Computed values

Compound & Space group & Case & Functional & Result \\
\hline
S & I4mm & - & rev-vdW-DF2 & net moment 0.00 μB per atom \\
Cs$_3$I$_6$Mn & P2$_1$/c, No. 14 & - & r2SCAN+U+rVV10 & density 4.28 g/cm³; energy above competing phases 100 meV/atom \\
Mn$_3$NbOs & P2$_1$, No. 4 & - & DFT (r2SCAN) & bulk modulus 124 GPa \\
MgMnO$_4$Sc & Cm, No. 8 & - & r2SCAN+U & volume 11.3 Å³ per atom \\
LiMnC & P4/nmm & (001) surface & DFT (r2SCAN) & work function 1.58 eV \\
L10 CoNi & P4/mmm & double counting: fixed, bands: pbesol, kelvin: 600 & PBEsol+DMFT at 600 K with a fixed double counting & magnetic ions' share of the states at the poorer edge of the gap by DMFT, taken as 0 if there is no gap or a wide band sets it 0.00 % \\
Cu2ZnMnIn2O6 & Pc & - & r2SCAN+U & energy of formation -1.57 eV per atom \\
OZr$_3$ & Pnna, No. 52 & - & DFT (r2SCAN) & density 6.65 g/cm³; cohesive energy 6.47 eV/atom; states at Fermi level 0.489 per eV per atom \\
Cr$_2$InNb$_3$ & P4$_2$/mmc, No. 131 & - & DFT (r2SCAN) & theoretical band gap 0.00 eV \\
HLi$_2$N$_3$Tc$_2$ & P6$_3$/mmc, No. 194 & (0001) surface plane & DFT (r2SCAN) & work function 5.14 eV \\
PtTiF7 & P2/c & - & r2SCAN+rVV10 & theoretical least direct gap 1.71 eV \\
LaO$_6$V$_3$ & P2$_1$2$_1$2$_1$, No. 19 & - & r2SCAN+U & volume 11.6 Å³ per atom \\
Ba2CrRuO6 & P63mc & - & DFT (r2SCAN) & energy of formation -2.36 eV per atom \\
V3Se5 & P21/m & - & r2SCAN+rVV10 & volume 20.5 Å³ per atom \\
MnRh$_2$Si & Fm$\bar{3}$m, No. 225 & - & r2SCAN+rVV10 & largest atomic moment 3.81 μB; magnetisation 1.12 T; size of the spin polarisation at Fermi level 88 %; lead of parallel spins over the best other order 97 meV per magnetic atom \\
La$_3$Mg$_4$O$_{21}$Sb$_5$ & P1, No. 1 & - & r2SCAN+U & net moment 0.00 μB per atom \\
LaVS4 & P-1 & - & r2SCAN+rVV10 & energy of formation -1.55 eV per atom \\
O$_4$SbSc & P2/c, No. 13 & - & AFQMC on the volume (with the RPA's size correction) & volume by AFQMC 11.54 Å³ per atom; correction by AFQMC to the volume -1.0 %; bulk modulus by AFQMC 183 GPa \\
K$_2$O$_2$STi & Cmcm, No. 63 & - & hybrid DFT (HSE06) & theoretical band gap 3.74 eV \\
SnTi$_2$Zn$_3$ & P6$_3$/mmc, No. 194 & - & DFT (r2SCAN) & density 6.98 g/cm³; energy above competing phases 99 meV/atom; cohesive energy 3.04 eV/atom; states at Fermi level 0.57 per eV per atom \\
Cu$_3$Sb$_4$Ti$_3$ & P$\bar{3}$m1, No. 164 & - & r2SCAN+rVV10 & volume 18.9 Å³ per atom \\
Cr$_2$N$_2$Nb & P$\bar{3}$, No. 147 & no spin & r2SCAN+rVV10 & density 6.92 g/cm³; cohesive energy 5.30 eV/atom; states at Fermi level 0.831 per eV per atom \\
La$_2$O$_7$W & I4/mcm, No. 140 & - & r2SCAN+rVV10 & density 5.98 g/cm³; energy above competing phases 328 meV/atom; cohesive energy 6.35 eV/atom \\
Y2Zn2Se5 & C2221 & - & r2SCAN+rVV10 & density 4.99 g/cm³; energy above competing phases 105 meV/atom; cohesive energy 4.32 eV/atom \\
Ti2NiGe2 & P-4m2 & - & DFT (r2SCAN) & energy of formation -0.64 eV per atom \\
GeS$_4$ & I4$_1$/amd, No. 141 & - & r2SCAN+rVV10 & density 2.50 g/cm³; energy above competing phases 177 meV/atom; cohesive energy 3.34 eV/atom \\
Mg$_6$O$_8$Tc & Fm$\bar{3}$m, No. 225 & transition: Néel & HSE06 fit to orders & mean-field Néel temperature by the fit to orders in HSE06 13 K; Curie-Weiss temperature by the fit to orders in HSE06 -39 K \\
alpha-PbO2-type magnesium fluoride & - & - & DFT (r2SCAN) & net moment 0.00 μB per atom \\
BaMo2O6 & C2/c & - & r2SCAN+rVV10 & volume 12.8 Å³ per atom \\
C$_4$Nb$_2$TaTi & R$\bar{3}$m, No. 166 & - & DFT (r2SCAN) & energy of formation -0.75 eV per atom \\
AgPbSnSbTe4 & Pmmm & (010) surface & DFT (r2SCAN) & surface energy 0.19 J/m² \\
AsMn$_4$Ni$_2$ & P4/mmm, No. 123 & - & DFT (r2SCAN) & energy of formation -0.22 eV per atom \\